DFT results

DFT (LDA) run on As1 Cd2 P3 Si2 (C2) finished: E_f = -0.18 eV per atom